Computed values

According to r²SCAN+rVV10, the reaction Zr* + 4 F* + 2 Sn(acac)2(g) → ZrF2(acac)2(g) + 2 SnF(acac)(g) at the added Zr atom (originally bonded to 6 F) on β-ZrF4(100) with one added ZrF4 unit (1.54 nm² cell) (remark: this method missed its lab check on which materials etch) has an energy change of the overall reaction per etched atom of 1.15 eV.
According to r²SCAN+rVV10, the reaction Ni* + 2 Cl* + 2 CNCH3(g) → Ni vacancy + NiCl2(CNCH3)2(g) at a top Ni atom (originally bonded to 5 Cl) on (10-14) surface of NiCl2 (1.44 nm² cell) (remark: not checked against measurements; another spin state is close in energy) has an energy change of the overall reaction per etched atom of 0.59 eV.
According to RPBE//r²SCAN+rVV10, the reaction Hf* + 4 F* + H(Me2amd)(g) → HfF3(Me2amd)(g) + HF(g) (Me2amd = N,N'-dimethylacetamidinate) at the added Hf atom (originally bonded to 6 F) on (100) HfF4 with one additional HfF4 unit (1.52 nm² cell) (remark: r2SCAN+rVV10 missed its lab check on which materials etch) has an energy change of the overall reaction per etched atom of 0.33 eV.
At the ωB97M-V//r²SCAN+rVV10 level, the reaction In* + 3 F* + 3 HCl(g) → In vacancy + InCl3(g) + 3 HF(g) at a top In atom (originally bonded to 3 O and 3 F) on fluorinated bixbyite In2O3(111), with 3.4 F per nm² (1.78 nm² cell) (remark: r2SCAN+rVV10 missed its lab check on which materials etch) shows an energy change of the overall reaction per etched atom of 4.76 eV.
According to ωB97M-V//r²SCAN+rVV10, the reaction Al* + 3 HCl(g) + CO(g) → Al vacancy holding 3 H + AlCl3(CO)(g) at a top Al atom (originally bonded to 3 O) on clean amorphous Al2O3 surface (1.11 nm² cell) (remark: not checked against measurements; one patch of a glass that a learned potential made) has an energy change of the overall reaction per etched atom of -2.43 eV.
According to rev-vdW-DF2//r²SCAN+rVV10, the etch reaction ScF3(s) + HBr(g) → ScF2Br(g) + HF(g) of bulk solid phase of ScF3 (space group Pm-3m) (remark: only r2SCAN+rVV10 has a lab check's verdict) has an energy change of the overall reaction per etched atom of 3.40 eV.
At the r²SCAN+rVV10 level, the reaction Zr* + 4 F* + HNMe2(g) → ZrF3(NMe2)(g) + HF(g) at the added Zr atom (originally bonded to 6 F) on β-ZrF4(100) + 1 ZrF4 unit (1.54 nm² cell) (remark: this method missed its lab check on which materials etch) shows an energy change of the overall reaction per etched atom of 3.16 eV.
According to HSE06-D3(BJ)//r²SCAN+rVV10, the reaction Ga* + 3 F* + 2 Si(CH3)3(OCH3)(g) → Ga vacancy + GaF(OCH3)2(g) + 2 SiF(CH3)3(g) at a top Ga atom (originally bonded to 3 F and 2 O) on surface-fluorinated β-Ga2O3(010), 11.6 F nm⁻² (1.37 nm² cell) (remark: r2SCAN+rVV10 missed its lab check on which materials etch; the surface is metastable, as it has a lower form) has an energy change of the overall reaction per etched atom of 3.79 eV.
According to r²SCAN+rVV10, the etch reaction HfO2(s) + 4 CH3SH(g) → Hf(SCH3)4(g) + 2 H2O(g) of bulk solid phase of HfO2 (space group P21/c) has an energy change of the overall reaction per etched atom of 3.64 eV.
At the RPBE//r²SCAN+rVV10 level, the etch reaction AlF3(s) + 3 CH3SH(g) → Al(SCH3)3(g) + 3 HF(g) of bulk solid phase of AlF3 (space group R-3c) (remark: only r2SCAN+rVV10 has a lab check's verdict) shows an energy change of the overall reaction per etched atom of 4.04 eV.
According to RPBE//r²SCAN+rVV10, the reaction Zn* + 2 F* + Al(CH3)3(g) → ZnF(CH3)(g) + AlF(CH3)2(g) at the added Zn atom (originally bonded to 5 F) on (110) ZnF2 with one additional ZnF2 unit (1.65 nm² cell) (remark: r2SCAN+rVV10 missed its lab check on which materials etch) has an energy change of the overall reaction per etched atom of -0.76 eV.
According to HSE06-D3(BJ)//r²SCAN+rVV10, the reaction Pb* + 2 F* + Hacac(g) → Pb vacancy + PbF(acac)(g) + HF(g) at a top Pb atom (originally bonded to 7 F) on β-PbF2(111) (1.35 nm² cell) (remark: r2SCAN+rVV10 missed its lab check on which materials etch; the vacancy's form may be peculiar to r2SCAN+rVV10) has an energy change of the overall reaction per etched atom of 2.82 eV.
According to rev-vdW-DF2//r²SCAN+rVV10, the etch reaction MgF2(s) + 2 HBr(g) → MgBr2(g) + 2 HF(g) of bulk solid phase of MgF2 (space group P42/mnm) (remark: only r2SCAN+rVV10 has a lab check's verdict) has an energy change of the overall reaction per etched atom of 3.39 eV.
At the HSE06-D3(BJ)//r²SCAN+rVV10 level, the reaction In* + 3 F* + 3 C2H6(g) → In vacancy + In(C2H5)3(g) + 3 HF(g) at a top In atom (originally bonded to 6 F) on InF3(01-12) (1.17 nm² cell) (remark: r2SCAN+rVV10 missed its lab check on which materials etch) shows an energy change of the overall reaction per etched atom of 7.40 eV.
According to r²SCAN+rVV10, the etch reaction LaF3(s) + Hacac(g) → LaF2(acac)(g) + HF(g) of bulk LaF3 (space group P-3c1) has an energy change of the overall reaction per etched atom of 4.16 eV.
At the rev-vdW-DF2//r²SCAN+rVV10 level, the reaction Ga* + 3 F* + 2 Sn(acac)2(g) → GaF(acac)2(g) + 2 SnF(acac)(g) at the added Ga atom (originally bonded to 6 F) on (01-12) GaF3 with one additional GaF3 unit (2.01 nm² cell) (remark: r2SCAN+rVV10 missed its lab check on which materials etch) shows an energy change of the overall reaction per etched atom of 0.79 eV.
At the HSE06-D3(BJ)//r²SCAN+rVV10 level, the reaction Zr* + 4 F* + 3 HCOOH(g) → Zr vacancy + ZrF(HCOO)3(g) + 3 HF(g) at a top Zr atom (originally bonded to already come out onto the surface, 6.4 Å from its site, and has 6 F) on fluorine-terminated m-ZrO2(-111) with a F surface density of 18.0 nm⁻² (in a rebuilt form of the surface, 1.33 nm² cell) (remark: r2SCAN+rVV10 missed its lab check on which materials etch; the surface has many rebuilt forms, and lower ones may exist; the surface is metastable, as it has a lower form) shows an energy change of the overall reaction per etched atom of 3.06 eV.
At the r²SCAN+rVV10 level, the reaction Zn* + 2 F* + CH4(g) → Zn vacancy + ZnF(CH3)(g) + HF(g) at a top Zn atom (originally bonded to 4 F and 1 O) on fluorinated wurtzite ZnO(10-10), with 11.9 F per nm² (1.34 nm² cell) (remark: this method missed its lab check on which materials etch; the surface is metastable, as it has a lower form) shows an energy change of the overall reaction per etched atom of 3.38 eV.
At the r²SCAN+rVV10 level, the reaction Mo* + CO(g) → Mo(CO)(g) at the added Mo atom (originally bonded to 4 Mo) on Mo(110) with an adatom (1.75 nm² cell) (remark: not checked against measurements) shows an energy change of the overall reaction per etched atom of 4.35 eV.